crystal & space group & method & absorption cross section per particle volume (C_abs/V) for a small sphere immersed in water, 400 to 700 nm [μm²/μm³] & absorption cross section per particle volume (C_abs/V) for a small sphere immersed in water, 700 to 1350 nm [μm²/μm³] \\
\hline
Au2GeSb & Pmmn & r2SCAN meta-GGA & 14 & 3.0 \\
SnPd14Sb & P4/mmm & r2SCAN meta-GGA & 17 & 4.3 \\
ordered Mg0.8Zn0.2In & P-1 & r2SCAN meta-GGA & 4.6 & 1.5 \\
RhMnZrHf & F-43m & r2SCAN meta-GGA & 11 & 4.3 \\
NiAuSe2 & R-3m & r2SCAN meta-GGA & 15 & 8.7 \\
Ca2As & I4/mmm & r2SCAN+rVV10 & 5.6 & 2.6 \\
Ni2GeP & Pnma & r2SCAN meta-GGA & 16 & 4.1 \\
Zn3Mg6La2 & P-62m & r2SCAN meta-GGA & 23 & 4.4 \\